## PbTe (space group P63/mmc), (010) surface, 11.6 Å film
r²SCAN results
ionization potential: 4.85 eV
measured: PbTe (Fm-3m): ionisation energy = 5 eV (photoemission threshold)

## Ga3P2As(11-20) surface (space group P3m1), film thickness 3.9 Å
GGA-PBE results
remark: doubtful: it includes the strain energy of another functional's geometry
surface energy: 0.51 J/m²

## YAl4N5 (space group C2/m), (100) surface, 13.0 Å film
GGA-PBEsol results
electron affinity: 5.10 eV

## Ga2SeS (space group P63mc), sheet, 2 layers
GLLB-SC results
hole mass (harmonic mean over directions): 3.597 m_e

## In2GaP2As (space group P3m1), (11-20) surface, 8.2 Å film
LDA results
electron affinity: 4.09 eV

## In2Al3As5 (space group Imm2), (100) surface, 6.2 Å film
PET-OMAD-S+D3(BJ) (machine-learned potential) results
surface energy: 0.95 J/m²

## ordered Al0.25Ga0.75P (space group P-43m)
HSE results
theoretical widest gap near the Fermi level: 2.256 eV
theoretical gap between filled and empty levels: 2.256 eV

## ordered Hf0.5Zr0.5N (space group P-6m2), point defect P(N) (site 2 of 4), dopant: P, 4.17%
r²SCAN results
density of states within about 0.4 eV of the Fermi level: 0.251 states/eV per atom